{"compound": "C", "space_group": "#227", "system": "Sb_C defect, uncharged, spin magnetic moment 1 μB", "method": "PBEsol", "remark": "rough, as its electronic state depends on the k-points; the force constants are rough; sensitive to a small gap between the defect's levels", "on-site IFC of Sb (softest axis) [eV/Å²]": 47.9, "on-site force constant of Sb along the intermediate principal axis [eV/Å²]": 58.3, "Sb self-force constant along the stiffest principal axis [eV/Å²]": 58.3}
{"compound": "4H-SiC", "space_group": "#186", "system": "Sb_C defect, polytype: 4H, site: C (hexagonal), charge: +1 e", "method": "r2SCAN", "on-site IFC of Sb (softest axis) [eV/Å²]": 28.5, "on-site force constant of Sb along the intermediate principal axis [eV/Å²]": 29.1, "Sb self-force constant along the stiffest principal axis [eV/Å²]": 29.1}
{"compound": "InP", "system": "Sb_In defect, charge state +1, 1 unpaired electron", "method": "PBEsol", "remark": "from a small supercell, whose images affect the defect strongly", "on-site IFC of Sb (softest axis) [eV/Å²]": 8.9, "on-site force constant of Sb along the intermediate principal axis [eV/Å²]": 9.0, "Sb self-force constant along the stiffest principal axis [eV/Å²]": 9.0}
{"compound": "wurtzite GaN", "space_group": "P63mc", "system": "Sb on Ga's site, neutral", "method": "HSE06", "on-site IFC of Sb (softest axis) [eV/Å²]": 18.4, "on-site force constant of Sb along the intermediate principal axis [eV/Å²]": 18.9, "Sb self-force constant along the stiffest principal axis [eV/Å²]": 18.9}